Calculated properties

At the DFT (PBE) level, tetragonal Pb₂HfTiO₆ [No. 99] shows a harmonic mean of the directional hole effective masses of 0.523 m_0.
At the DFT (LDA) level, CuPt-ordered GaAlAs₂ shows a harmonic mean of the directional hole effective masses of 0.137 m_0.
According to DFT (r2SCAN), cubic Al₃InN₄ [No. 221] (remark: doubtful) has a harmonic mean of the directional hole effective masses of 0.417 m_0.
At the DFT (r2SCAN) level, AlBN2 [Pmm2] shows a harmonic mean of the directional hole effective masses of 1.802 m_0.
According to DFT (PBEsol), YScGaN3 [P3m1] has a harmonic mean of the directional hole effective masses of 0.613 m_0, a G_VRH of 81.13 GPa, an aggregate Young's modulus Y (VRH) of 213.8 GPa, an elastic tensor component C11 of 347.9 GPa and an elastic tensor component C12 of 140.2 GPa.
According to revPBE, orthorhombic InGaAlP₃ [No. 44] (+2% equibiaxial strain in (001)) has a harmonic mean of the directional hole effective masses of 0.225 m_0, an energy difference ΔE with respect to the unstrained lattice of 5.950 meV/atom and an average in-plane stress (tensile positive) of 2.077 GPa.
According to DFT (r2SCAN), trigonal HfSnSi₂O₈ [No. 143] (at 4 GPa) has a harmonic mean of the directional hole effective masses of 2.688 m_0.
At the DFT (PBEsol) level, 3C-carborundum shows a harmonic mean of the directional hole effective masses of 0.491 m_0. As measured, it has a hole mass of 0.45 m_e (3C).
According to r2SCAN+D3(BJ), monoclinic Mo₄SSe₇ [No. 6] has a harmonic mean of the directional hole effective masses of 0.893 m_0.
At the DFT (PBEsol) level, KAs4O6I [P6/mmm] (+1% biaxial strain in the (0001) plane) shows a harmonic mean of the directional hole effective masses of 0.864 m_0, an energy difference ΔE with respect to the unstrained lattice of 2.013 meV/atom and an average in-plane stress (tensile positive) of 1.836 GPa.
At the DFT (PBEsol) level, monoclinic GaAl₆NAs₆ [No. 8] shows a harmonic mean of the directional hole effective masses of 0.209 m_0.
According to WC, orthorhombic GaAl₂AsSb₂ [No. 44] has a harmonic mean of the directional hole effective masses of 0.112 m_0.
At the DFT (PBEsol) level, orthorhombic Ti₂N₂O [No. 36] (+1.5% equibiaxial strain in (010)) (remark: doubtful) shows a harmonic mean of the directional hole effective masses of 1.759 m_0.
At the vdW-DF-cx level, Pb2TiSnO6 [Pmm2] (+1% biaxial strain in the (010) plane) shows a harmonic mean of the directional hole effective masses of 0.611 m_0.
At the DFT (PBEsol) level, cubic K₂NaAsCl₆ [No. 225] shows a harmonic mean of the directional hole effective masses of 2.196 m_0.
According to DFT (PBE), monoclinic Hf₃ZrSe₈ [No. 12] (+2% equibiaxial strain in (100)) has a harmonic mean of the directional hole effective masses of 0.523 m_0.
At the DFT (LDA) level, rhombohedral Ga₆AlP₂As₅ [No. 160] (+1% [0001] uniaxial strain) shows a harmonic mean of the directional hole effective masses of 0.122 m_0.
According to DFT (PBEsol), trigonal ScAlN₂ [No. 156] (at 5 GPa) (remark: doubtful) has a harmonic mean of the directional hole effective masses of 2.176 m_0.
At the DFT (PBE) level, hexagonal germanium disulphide [No. 180] (remark: doubtful) shows a harmonic mean of the directional hole effective masses of 1.389 m_0.
According to DFT (PBEsol), Sc2TaNbO8 [I-4] (-2% biaxial strain in the (001) plane) has a harmonic mean of the directional hole effective masses of 1.531 m_0, an energy difference ΔE with respect to the unstrained lattice of 12.78 meV/atom and an average in-plane stress (tensile positive) of -9.903 GPa.
At the DFT (LDA) level, cubic tricesium antimonide [No. 225] (at 2 GPa) shows a harmonic mean of the directional hole effective masses of 0.487 m_0.
According to DFT (PBEsol), tetragonal Cu₂CdTiTe₄ [No. 121] (uniaxially strained by +1% along [110], zero transverse strain) (remark: doubtful: the gap is so narrow that the bands may be inverted) has a harmonic mean of the directional hole effective masses of 0.438 m_0.
At the DFT (PBEsol) level, cubic MgZn₃O₄ [No. 215] shows a harmonic mean of the directional hole effective masses of 0.584 m_0.
According to DFT (PBE), monoclinic Ga₂AlBN₄ [No. 6] (-3% equibiaxial strain in (001), other strain components zero) (remark: doubtful) has a harmonic mean of the directional hole effective masses of 0.610 m_0.
According to DFT (PBEsol), hexagonal germanium oxide [No. 194] (remark: doubtful) has a harmonic mean of the directional hole effective masses of 2.075 m_0.
At the rVV10 level, hexagonal MoWTe₄ [No. 187] (remark: doubtful) shows a harmonic mean of the directional hole effective masses of 1.372 m_0.
At the PBE+D3(BJ) level, trigonal W₂Mo₂SSe₇ [No. 156] (-1% equibiaxial strain in (0001)) shows a harmonic mean of the directional hole effective masses of 1.100 m_0, an energy difference ΔE with respect to the unstrained lattice of 3.046 meV/atom and an average in-plane stress (tensile positive) of -2.434 GPa.
At the DFT (r2SCAN) level, monoclinic zirconium chloride [No. 13] (remark: doubtful) shows a harmonic mean of the directional hole effective masses of 1.880 m_0.
According to WC, monoclinic TaNbV₂O₁₀ [No. 6] (+0.5% equibiaxial strain in (100)) has a harmonic mean of the directional hole effective masses of 3.944 m_0.
At the DFT (PBE) level, monoclinic Sb₂AlGaN₄ [No. 6] shows a harmonic mean of the directional hole effective masses of 1.119 m_0.
At the DFT (r2SCAN) level, trigonal MgCdZn₂O₄ [No. 156] shows a harmonic mean of the directional hole effective masses of 0.682 m_0.
According to DFT (PBE), rhombohedral AgBiF₄ [No. 166] (using the NaBiF₄ cell parameters) (remark: doubtful) has a harmonic mean of the directional hole effective masses of 3.768 m_0.